| Formula | Symmetry | Theory | Remark | Formation energy [eV per atom] |
|---|---|---|---|---|
| H-LaBO3 | P21/m | LDA | doubtful: it includes the strain energy of another functional's geometry | -3.39 |
| Al1 Cu4 In3 O8 | C2/m, monoclinic | SevenNet-l3i5 (machine-learned potential) | - | -1.34 |
| Ca1 Mg1 N4 Ta2 | I-4m2, tetragonal | PET-OMat-S (machine-learned potential) | - | -1.07 |
| Fe1 O1 Sr1 Te1 | Cmcm, orthorhombic | r²SCAN | doubtful: it includes the strain energy of another functional's geometry | -1.34 |
| Au2ZnSnSe4 | Ama2 | PET-OMAD-S (machine-learned potential) | - | -0.16 |
| K2 O6 Ta1 V1 | P4/mmm, tetragonal | GGA-PBEsol | - | -2.46 |
| Ag1 Se2 Tl1 | I-4m2, tetragonal | LDA | - | 0.02 |
| Cd3 Pt3 Sn2 | Pmm2, orthorhombic | GGA-PBE | - | -0.17 |
| C3 Ge2 Pb5 | P3m1, trigonal | RPBE | doubtful: it includes the strain energy of another functional's geometry | 1.01 |
| C1 Ge1 Sn1 | P3m1, trigonal | GGA-PBE | doubtful: it includes the strain energy of another functional's geometry | 0.68 |
| C2 Hf1 Si1 | P3m1, trigonal | GGA-PBE | - | -0.14 |
| Ba1 F2 Hf1 O2 | R3m, rhombohedral | SevenNet-l3i5 (machine-learned potential) | - | -3.45 |